hydroxylated wurtzite ZnO(0001), with 5.6 bridging OH per nm², reacted SiHCl3 (split into Cl2HSi (on O) and Cl (on Zn)), coverage 0.92 per nm²; r2SCAN on r2SCAN+rVV10 geometries (remark: the slab has an unscreened polarization field; other products may be lower); shift of the vacuum level by the adsorbate (relative to the adsorbate-free surface): 1.69 eV
hydroxylated (0001) surface of hexagonal La₂O₃ with 10.0 OH groups per nm², intact adsorbed acetylacetone (enol), adsorbed at an areal density of 0.83/nm²; r2SCAN on r2SCAN+rVV10 geometries (remark: one of several forms of this termination; the surface is metastable, as it has a lower form; at best metastable, as a reacted form is lower; a bond of the surface opens); shift of the vacuum level by the adsorbate (relative to the adsorbate-free surface): 0.35 eV
hydroxylated α-Al₂O₃(0001) slab carrying 15.3 bridging OH groups per square nanometer of surface, reacted atomic N (turned into NH (with H from the slab, on O)), adsorbed at an areal density of 0.73/nm²; r2SCAN on r2SCAN+rVV10 geometries (remark: other products may be lower); shift of the vacuum level by the adsorbate (relative to the adsorbate-free surface): 0.31 eV
AlN(0001), with three F for every four top Al atoms, intact adsorbed NH3, coverage 1.00 per nm²; r2SCAN on r2SCAN+rVV10 geometries (remark: the slab has an unscreened polarization field; a bond of the surface opens); shift of the vacuum level by the adsorbate (relative to the adsorbate-free surface): 0.35 eV
amorphous SiO2 with 4.1 OH per nm², adsorbed product of the step O-H* + O-Sb(NMe2)2* → (O)2Sb(NMe2)* + HNMe2 (earlier: Sb(NMe2)3 binds at O-H and loses NMe2 as HNMe2), coverage 0.69 per nm²; r2SCAN on r2SCAN+rVV10 geometries (remark: one small patch, and a learned potential made the glass; the surface is metastable, as it has a lower form; the product may have lower forms); shift of the vacuum level by the adsorbate (relative to the adsorbate-free surface): -0.31 eV
clean InP(110) slab, reacted NF3 (split into N (on In and P), 2 × F (on P) and F (on In)), adsorbed at an areal density of 0.68/nm²; r2SCAN on r2SCAN+rVV10 geometries (remark: other products may be lower); shift of the vacuum level by the adsorbate (relative to the adsorbate-free surface): 0.43 eV
rutile SnO₂(110) bearing terminal and bridging OH at 4.7 and 4.7 nm⁻² respectively, adsorbed product of the step O-GaEt2* + H2O → O-GaEt(OH)* + C2H6 (earlier: GaEt3 binds at O-H and loses Et as C2H6), adsorbed at an areal density of 0.78/nm²; r2SCAN on r2SCAN+rVV10 geometries (remark: the product may have lower forms); shift of the vacuum level by the adsorbate (relative to the adsorbate-free surface): -0.15 eV
hydroxylated anatase TiO₂(001) surface (4.7 terminal OH/nm²), intact adsorbed HfBr4, adsorbed at an areal density of 0.78/nm²; r2SCAN on r2SCAN+rVV10 geometries (remark: the real surface's full reconstruction is left out); shift of the vacuum level by the adsorbate (relative to the adsorbate-free surface): 0.37 eV
monoclinic HfO₂(1̄11) hydroxylated to 2.3 bridged and 2.3 terminal OH groups/nm², adsorbed product of the step O-H* + O-Sn(NMe2)3* → (O)2Sn(NMe2)2* + HNMe2 (earlier: Sn(NMe2)4 binds at O-H and loses NMe2 as HNMe2), adsorbed at an areal density of 0.76/nm²; r2SCAN on r2SCAN+rVV10 geometries (remark: the product may have lower forms); shift of the vacuum level by the adsorbate (relative to the adsorbate-free surface): -0.65 eV
silicon (100) surface (2×1) whose dimers each carry one hydrogen atom and one OH group, with all the groups on the same side of the row, intact adsorbed 1,2,4-triazole, adsorbed at an areal density of 0.85/nm²; r2SCAN on r2SCAN+rVV10 geometries (remark: the surface is metastable, as it has a lower form); shift of the vacuum level by the adsorbate (relative to the adsorbate-free surface): 0.24 eV
OH-terminated m-ZrO₂(1̄11) (4.5 bridging OH nm⁻²), intact adsorbed HfCp(NMe2)3, adsorbed at an areal density of 0.75/nm²; r2SCAN on r2SCAN+rVV10 geometries (remark: partly dissociated, with a bond stretched by over 18%; at best metastable, as a reacted form is lower; a bond of the surface opens); shift of the vacuum level by the adsorbate (relative to the adsorbate-free surface): 0.20 eV
OH-terminated bixbyite In₂O₃(111) with a bridging OH density of 3.4 nm⁻², reacted HCl (split into Cl (on In) and H (on O)), adsorbed at an areal density of 0.56/nm²; r2SCAN on r2SCAN+rVV10 geometries (remark: other products may be lower); shift of the vacuum level by the adsorbate (relative to the adsorbate-free surface): 0.25 eV
amorphous InGaZnO₄ surface at a coverage of 6.9 OH per nm², intact adsorbed W(CO)6, adsorbed at an areal density of 0.86/nm²; r2SCAN on r2SCAN+rVV10 geometries (remark: one small patch, and a learned potential made the glass; the surface is metastable, as it has a lower form); shift of the vacuum level by the adsorbate (relative to the adsorbate-free surface): 0.18 eV
bare GaAs(110), intact adsorbed ZrCp(NMe2)3, coverage 0.74 per nm²; r2SCAN on r2SCAN+rVV10 geometries; shift of the vacuum level by the adsorbate (relative to the adsorbate-free surface): -1.07 eV
bare 4H-SiC(112̄0), reacted SiH4 (split into SiH3 (on C) and H (on Si)), adsorbed at an areal density of 0.93/nm²; r2SCAN on r2SCAN+rVV10 geometries (remark: other products may be lower); shift of the vacuum level by the adsorbate (relative to the adsorbate-free surface): -0.43 eV
a-Si₂N₂O carrying 1.7 NH₂, 3.4 OH and 3.4 NH groups per square nanometre, intact adsorbed BCl3, adsorbed at an areal density of 0.85/nm²; r2SCAN on r2SCAN+rVV10 geometries (remark: one small patch, and a learned potential made the glass; the surface is metastable, as it has a lower form; a bond of the surface opens); shift of the vacuum level by the adsorbate (relative to the adsorbate-free surface): 1.19 eV
Si₀.₅Ge₀.₅(100) with every Si–Ge dimer saturated by OH (on Si) and H (on Ge), adjacent dimers in a row oppositely oriented, adsorbed product of the step O-H* + AlMe3 → O-AlMe2* + CH4, adsorbed at an areal density of 0.82/nm²; r2SCAN on r2SCAN+rVV10 geometries (remark: one random arrangement of the alloy; the product may have lower forms); shift of the vacuum level by the adsorbate (relative to the adsorbate-free surface): -0.10 eV
GaN(0001), with NH2 on three in four of the top Ga atoms and NH3 on the rest, reacted hexafluoroacetylacetone (enol) (split into C5HF6O2 (with no bond to the surface) and H (on N)), coverage 0.95 per nm²; r2SCAN on r2SCAN+rVV10 geometries (remark: the slab has an unscreened polarization field; other products may be lower); shift of the vacuum level by the adsorbate (relative to the adsorbate-free surface): 1.38 eV